| formula | space group | system | functional | lowest q = 0 optical phonon frequency ν_opt (minus sign if imaginary) [cm-1] |
|---|---|---|---|---|
| intermetallic LiCu₃ | Pm3̄m, no. 221 | - | vdW-DF2 | 130.9 |
| B20 NiSi | P2₁3, no. 198 | - | BEEF-vdW | 115.9 |
| intermetallic VW | Fd3̄m, no. 227 | constrained to the TaW lattice | PBEsol | 146.5 |
| NbBSe | R3̄m, no. 166 | - | r2SCAN+D3(BJ) | 104.3 |